First-principles data

With r2SCAN+rVV10 shifted to the HSE06 gap, we obtain for FrTlO (space group C2/m) a n∞ of 2.26, a high-frequency dielectric constant of 5.09, an index of refraction at 589 nm of 2.46, a static electronic birefringence of 0.043, a double refraction for 589 nm light of 0.062 and a threshold energy for direct absorption of 1 per micrometer of 2.33 eV.

Calculations on Cs3LaBi2O6 (space group P-3m1) with HSE06 hybrid DFT yield a computed band-gap energy of 4.02 eV.

With r2SCAN meta-GGA, we obtain for CoNi2 (space group I4/mmm) an energy width ΔE of the hyperbolic window of 0.00 eV and an average interband ε₂ between 800 and 2500 nm of 38.

Calculations on Na3Mn2UTe6 (space group C2/m) with r2SCAN+rVV10 yield a computed band gap in the semiconducting spin channel of 1.64 eV.

Calculations on K5SnAs3 (space group P2_1/c) with r2SCAN + SOC yield a SOC-induced valence-band spin splitting of 0.00 meV, a k-linear spin-splitting coefficient of the valence band of 0.00 eV Å, an energy separation of the spin-split conduction bands of 0.00 meV and a conduction band spin splitting parameter αc of 0.00 eV Å.

Calculations on MgScTiS4 (space group Imma) with r2SCAN meta-GGA yield a partial DOS of Sc 3d states at EF per eV and Sc atom of 0.089, a partial DOS of Ti 3d states at EF per eV and Ti atom of 1.40 and a partial DOS of S 3p states at EF per eV and S atom of 0.041.

Calculations on yttrium oxide nitrate hydroxide (space group P2_1) with r2SCAN meta-GGA yield a N 2p PDOS per atom integrated over occupied states of 1.8, a normalized first moment of the occupied N 2p projected density of states about the VBM of -7.82 eV, a H 1s PDOS per atom integrated over occupied states of 0.3, a normalized first moment of the occupied H 1s projected density of states about the VBM of -5.02 eV, an Y 4d PDOS per atom integrated over occupied states of 1.1 and a normalized first moment of the occupied Y 4d projected density of states about the VBM of -2.33 eV.

With r2SCAN meta-GGA, we obtain for FeRuP2 (space group Pmc2_1) a magnetic moment of 0.00 Bohr magnetons per atom.

With r2SCAN meta-GGA, we obtain for Zn2AlCr3S8 (space group R-3m) a magnetic moment of 0.00 Bohr magnetons per atom.

With r2SCAN meta-GGA, we obtain for Mn5Fe (space group C2/m) a C11 of 143 GPa, a C12 of 88.3 GPa, a C13 of 31.6 GPa, a C22 of 128 GPa, a C23 of 77.0 GPa and a C33 of 153 GPa.

Calculations on double perovskite Cs2NaBiBr6 with r2SCAN+rVV10 yield a first-neighbor distance r(Bi–Br) of 2.83 Å, a first-neighbor distance r(Na–Br) of 2.83 Å and a first-neighbor distance r(Cs–Br) of 4.01 Å.

Calculations on Zr4CoP (space group P4/mcc) with r2SCAN meta-GGA yield a Drude plasma frequency of 2.73 eV, a Fermi velocity vF (rms) of 2.53 ×10⁵ m/s, an electrical resistivity times electron MFP of 18.8 ×10⁻¹⁶ Ω m², an ωp,min of 2.34 eV, a maximum plasma frequency of 3.39 eV and a resistivity × MFP along the best axis of 13.6 ×10⁻¹⁶ Ω m².